Simulation summary

Task: estimate the HISS result for MgHg4SeTe4 in Imm2.
Answer: calculated smallest direct gap 0.597 eV

Task: estimate the PBEsol result for monoclinic In5GaN4As2 in Cm (remark: doubtful: it relaxed to a cell whose proportions differ from the given one's by over 8%).
Answer: density of states within about 0.4 eV of the Fermi level 0.080 states/eV per atom

Q: What does PBEsol give for Al substituting for Si (site 2 of 2) in CaSi3 in I4/mmm (1 in 48)?
A: The density of states within about 0.4 eV of the Fermi level is 0.352 states/eV per atom.

Task: estimate the SevenNet-l3i5 (machine-learned potential) result for a gold atom occupying a copper lattice site (site 2 of 3) in tetragonal TiCu3Zn4 in P4/mmm (1 in 12) (remark: doubtful: it relaxed to a cell whose proportions differ from the given one's by over 8%).
Answer: substitution energy -0.5 eV

Task: estimate the PBEsol result for monoclinic In2TaNbO8 in P2.
Answer: mean electronic relative permittivity 5.115 and long-wavelength refractive index (mean over directions) 2.262

Task: estimate the r²SCAN+SOC result for a tin atom occupying a gallium lattice site (site 1 of 5) in triclinic Ga5Al2As5Sb2 in P1 (1 in 10) (remark: doubtful: it includes the strain energy of another functional's geometry).
Answer: substitution energy 1.4 eV

Q: What does r2SCAN give for a tin atom occupying an aluminum lattice site in tetragonal ScAl2Si in P4/mmm (1 in 16)?
A: The density of states within about 0.4 eV of the Fermi level is 0.370 states/eV per atom.

Task: estimate the HSE06 result for Cu substituting for Mg in Mg2V2O7 in C2/c (1 in 8).
Answer: calculated widest gap near the Fermi level 3.885 eV, calculated gap between filled and empty levels 3.885 eV, net spin moment of the cell 1 μB and largest spin moment on one atom 0.778 μB

Q: What does PET-OMat-S (machine-learned potential) give for the (11-20) rhombohedral TaNb2C2 surface in R-3m (9.4 Å film)?
A: The surface energy is 3.0 J/m2.

Task: estimate the HSE06 result for a film, in (10-10) orientation, of SnAs (about 10 Å thick, with Au for the outermost As).
Answer: work function 4.2 eV

Task: estimate the r2SCAN result for Pt substituting for Ir (site 1 of 2) in BaIr in P63/mmc (1 in 16).
Answer: substitution energy -1.2 eV

Task: estimate the HSE06+D3(BJ) result for a chlorine atom occupying a selenium lattice site (site 2 of 3) in monoclinic HfZrSSe3 in P2/m (1 in 12) (remark: doubtful).
Answer: net spin moment of the cell 0.250 μB and largest spin moment on one atom 0.063 μB

Q: What does AM05 give for Sr2Mg2Zn3CuSi4 in Cm (remark: doubtful: it includes the strain energy of another functional's geometry)?
A: The formation energy is -0.3 eV/atom.

Task: estimate the PBEsol result for a neutral fluorine vacancy in rhombohedral RuGaF6 in R-3 (32-atom cell, from the pure elements).
Answer: formation energy 4.5 eV

Q: What does r2SCAN give for hexagonal YCu2Zn3 in P6/mmm?
A: The lattice constant a is 5.113 Å and the lattice constant c is 4.142 Å.

Task: estimate the PET-OMAD-S (machine-learned potential) result for a lanthanum atom occupying a potassium lattice site in cubic K2HfTaO6 in Fm-3m (1 in 8).
Answer: substitution energy -6.2 eV

Q: What does MACE-MPA-0 (machine-learned potential) give for a chlorine atom occupying a selenium lattice site (next to 3 Cd and 1 Hg) in monoclinic Cd3HgSe2Te2 in Pm (1 in 8)?
A: The substitution energy is -0.4 eV.

Task: estimate the r2SCAN result for the (11-20) rhombohedral Au2AgCuIn surface in R3m (8.9 Å film).
Answer: work function 4.4 eV

Task: estimate the LDA result for a film, in (001) orientation, of RuIr3Co (about 10 Å thick (on the ordered crystal's own axes)).
Answer: work function 5.4 eV

Task: estimate the BEEF-vdW result for an iridium atom occupying a rhodium lattice site in orthorhombic CaYRh4Ge4 in Cmmm (1 in 12).
Answer: substitution energy 0.3 eV

Task: estimate the SevenNet-0 (machine-learned potential) result for monoclinic Mg2Cd4S4TeSe in Cm.
Answer: shear modulus (Hill average) 13.93 GPa, Young's modulus (Hill average) 37.99 GPa, highest zone-centre vibration of the computed cell 311.4 cm⁻¹, energy of mixing from MgCd2S2Te and MgCd2S2Se in the Imm2 structure 3.050 meV/atom, Poisson's ratio (Hill average) 0.364 and longitudinal speed of sound in a polycrystal 3.925 km/s

Task: estimate the HSE06 result for the (11-20) surface of Ga2Al3As2Sb3 in R3m (4.2 Å film).
Answer: calculated smallest direct gap 2.182 eV

Task: estimate the PBEsol result for the (010) orthorhombic TaSn2 surface in Fddd (4.9 Å film).
Answer: work function 4.1 eV

Q: What does HSE06 give for the (100) tetragonal SrTe3 surface in P-421m (11.6 Å film)?
A: The electron affinity is 4.1 eV.